Relaxed structures from a DFT study of an ordered monolayer of the carboxylic acid C9H18O2 (R-COOH → RCOO* + ½ H2, R = octyl) on bare W(110)

They can include metastable forms, forms that only their symmetry keeps from distorting, and reference structures, such as a clean host or a free molecule. Many lattices were held, and may come from another functional. Learned potentials proposed many of the starting structures, and made any amorphous part.

A slab (9 C, 17 H, 2 O and 12 W atoms), relaxed in rev-vdW-DF2 with the first 6 atoms held:
40
Lattice="0.9126 5.1624 0 -3.6504 2.5812 0 0 0 36" pbc="T T F"
W -1.825 1.291 1
W -2.738 3.872 1
W 0 3.872 1
W 0 0 3.235
W -0.913 2.581 3.235
W -1.825 5.162 3.235
W -1.824 1.29 5.505
W -2.749 3.864 5.482
W 0.012 3.884 5.47
W -1.809 5.15 7.617
W -0.966 2.615 7.653
W 0.878 5.129 7.821
O -0.673 1.37 9.403
O -2.103 6.318 9.384
C -1.904 1.965 9.658
H -0.788 4.357 10.846
C -2.03 2.592 11.026
H -2.98 3.15 11.045
H 0.069 2.938 11.453
C -0.891 3.481 11.512
H -2.156 1.74 11.726
C -1.161 3.929 12.952
H -2.112 4.498 12.984
H 0.122 5.681 12.984
H -1.334 3.033 13.581
C -0.052 4.767 13.585
H -2.75 6.783 13.552
C -0.358 5.156 15.032
H -0.019 1.76 15.105
H -1.316 5.711 15.068
H -2.864 2.866 15.643
H -0.525 4.237 15.627
C -0.176 0.833 15.691
C -0.48 1.198 17.145
H -1.444 1.739 17.188
H -2.868 5.558 17.226
H 0.284 5.434 17.73
H -2.075 4.084 17.816
C -3.035 4.626 17.791
H 0.36 2.321 18.826
